Simulation summary

Compound & Symmetry & System & Theory & Remark & Result \\
\hline
HgZn$_{3}$STe$_{3}$ & Amm2, #38 & - & PBEsol & - & lowest Γ-point phonon frequency excluding acoustic modes (imaginary reported as negative) 27.71 cm^-1 \\
Si$_{5}$C & P3m1, #156 & external pressure of 4 GPa & HSEsol & - & lowest Γ-point phonon frequency excluding acoustic modes (imaginary reported as negative) 98.45 cm^-1 \\
NbNiSn & F$\bar{4}$3m, #216 & external pressure of 1.5 GPa & MACE-MPA-0 (machine-learned potential) & - & lowest Γ-point phonon frequency excluding acoustic modes (imaginary reported as negative) 199.2 cm^-1 \\
VNi$_{5}$ & P$\bar{6}$2m, #189 & - & HSE06 & - & lowest Γ-point phonon frequency excluding acoustic modes (imaginary reported as negative) 141.2 cm^-1 \\
chalcopyrite AgTlSe$_{2}$ & I$\bar{4}$2d, #122 & ε$_{biax}$ = -1.5% in the (100) plane & r2SCAN & - & lowest Γ-point phonon frequency excluding acoustic modes (imaginary reported as negative) 21.37 cm^-1 \\
ZnRhF$_{6}$ & R$\bar{3}$, #148 & - & PBEsol & - & lowest Γ-point phonon frequency excluding acoustic modes (imaginary reported as negative) 126.6 cm^-1 \\
CdIrF$_{6}$ & R$\bar{3}$, #148 & - & HSE06 & - & lowest Γ-point phonon frequency excluding acoustic modes (imaginary reported as negative) 96.33 cm^-1 \\
LiCd$_{2}$AlSe$_{4}$ & I$\bar{4}$, #82 & external pressure of 2 GPa & PBEsol & - & lowest Γ-point phonon frequency excluding acoustic modes (imaginary reported as negative) 43.89 cm^-1; mean electronic dielectric constant ε$_{∞}$ 6.204; static refractive index n(0) averaged over directions 2.491; birefringence n$_{∥}$ − n$_{⊥}$ relative to the optic axis -0.038 \\
Cs$_{2}$NaAlF$_{6}$ & Fm$\bar{3}$m, #225 & - & r2SCAN & - & lowest Γ-point phonon frequency excluding acoustic modes (imaginary reported as negative) 87.28 cm^-1; mean electronic dielectric constant ε$_{∞}$ 2.209; static refractive index n(0) averaged over directions 1.486; birefringence n$_{∥}$ − n$_{⊥}$ relative to the optic axis 0.000 \\
CdSnSiO$_{5}$ & C2/c, #15 & - & r2SCAN & - & lowest Γ-point phonon frequency excluding acoustic modes (imaginary reported as negative) 12.95 cm^-1 \\
GdCo$_{2}$Ge$_{2}$ & I4/mmm, #139 & - & PBEsol & not the ground state & lowest Γ-point phonon frequency excluding acoustic modes (imaginary reported as negative) 118.9 cm^-1 \\
ZnMoN$_{2}$ & P6$_{3}$mc, #186 & ε$_{biax}$ = +3% in the (10$\bar{1}$0) plane & r2SCAN & - & lowest Γ-point phonon frequency excluding acoustic modes (imaginary reported as negative) 58.06 cm^-1 \\
Mg2CdHgZn2Te6 & P2 & -2.4% biaxial strain in the (001) plane & PET-OMat-S (machine-learned potential) & - & lowest Γ-point phonon frequency excluding acoustic modes (imaginary reported as negative) 13.76 cm^-1 \\
OsGe & P2$_{1}$3, #198 & - & PET-MAD-S 1.6 (machine-learned potential) & - & lowest Γ-point phonon frequency excluding acoustic modes (imaginary reported as negative) 102.4 cm^-1 \\
Sc$_{2}$PSe & P4/mmm, #123 & - & LDA & - & lowest Γ-point phonon frequency excluding acoustic modes (imaginary reported as negative) 117.8 cm^-1 \\
Hf$_{2}$GeN & P6$_{3}$/mmc, #194 & ε$_{biax}$ = -1.2% in the (0001) plane & SevenNet-l3i5 (machine-learned potential) & - & lowest Γ-point phonon frequency excluding acoustic modes (imaginary reported as negative) 48.33 cm^-1 \\
RbNaMg$_{2}$P$_{2}$ & P4mm, #99 & - & r2SCAN & - & lowest Γ-point phonon frequency excluding acoustic modes (imaginary reported as negative) 83.24 cm^-1; mean electronic dielectric constant ε$_{∞}$ 5.655; static refractive index n(0) averaged over directions 2.378 \\
Sr$_{2}$Li$_{2}$CoO$_{2}$S$_{2}$ & I4/mmm, #139 & [001] axis strained uniaxially by +1.5% & MACE-MPA-0 (machine-learned potential) & doubtful: it relaxed to a cell whose proportions differ from the given one's by over 8% & lowest Γ-point phonon frequency excluding acoustic modes (imaginary reported as negative) 75.28 cm^-1 \\
NbAu$_{2}$ & Immm, #71 & - & HSE06 & - & lowest Γ-point phonon frequency excluding acoustic modes (imaginary reported as negative) 86.58 cm^-1 \\
KLaS$_{2}$ & R$\bar{3}$m, #166 & [1$\bar{1}$00] axis strained uniaxially by +1.5% & PBEsol+D3 & - & lowest Γ-point phonon frequency excluding acoustic modes (imaginary reported as negative) 97.59 cm^-1 \\
monoclinic Sb₂SSeTe & No. 11 & under biaxial strain of +3% in the (010) plane & rVV10 & - & lowest Γ-point phonon frequency excluding acoustic modes (imaginary reported as negative) 36.47 cm^-1 \\
FeIr7 & Fm-3m & - & SevenNet-l3i5 (machine-learned potential) & not the ground state & lowest Γ-point phonon frequency excluding acoustic modes (imaginary reported as negative) 67.10 cm^-1 \\
α-Ti & P6$_{3}$/mmc, #194 & - & optB88-vdW & - & lowest Γ-point phonon frequency excluding acoustic modes (imaginary reported as negative) 126.4 cm^-1 \\
WMnNiAl & F-43m & - & PET-OMat-S (machine-learned potential) & - & lowest Γ-point phonon frequency excluding acoustic modes (imaginary reported as negative) 172.6 cm^-1 \\